Computed values

At the r²SCAN level, Cu2MgSiSeS3 (Cm) shows an E_form of the lowest-energy stoichiometric antisite pair of 0.38 eV.
According to r²SCAN, MgSb2Te4 (R-3m) has an E_form of the lowest-energy stoichiometric antisite pair of -0.04 eV.
According to r²SCAN, Cu₂GeSeTe₂ (Imm2) has an E_form of the lowest-energy stoichiometric antisite pair of 0.78 eV.
According to r2SCAN+rVV10, ScGeTe3 (R-3) (elements: metals) has an E_form of the lowest-energy stoichiometric antisite pair of 1.69 eV.
According to r²SCAN, Heusler Ru2MnGa (Fm-3m) has an E_form of the lowest-energy stoichiometric antisite pair of 1.01 eV.
At the r²SCAN level, CaRuBi intermetallic (P4/nmm) (elements: metals) shows an E_form of the lowest-energy stoichiometric antisite pair of 2.57 eV.
At the r²SCAN level, RhPt₃ intermetallic (I4/mmm) shows an E_form of the lowest-energy stoichiometric antisite pair of 0.03 eV.
At the HSE level, zinc hafnium oxide (Zn₂HfO₄) (C2/m) shows an E_form of the lowest-energy stoichiometric antisite pair of 1.77 eV.
According to r²SCAN, Cu2TiSe3 (C2/m) has an E_form of the lowest-energy stoichiometric antisite pair of 1.29 eV.
According to r²SCAN, Fe₈Co₂Ga intermetallic (C2/m) has an E_form of the lowest-energy stoichiometric antisite pair of -0.35 eV.
At the r²SCAN level, Co2AlSi (Fm-3m) shows an E_form of the lowest-energy stoichiometric antisite pair of 0.07 eV.
According to r²SCAN, calcium copper antimonide (CaCuSb) (P6₃/mmc) has an E_form of the lowest-energy stoichiometric antisite pair of 2.93 eV.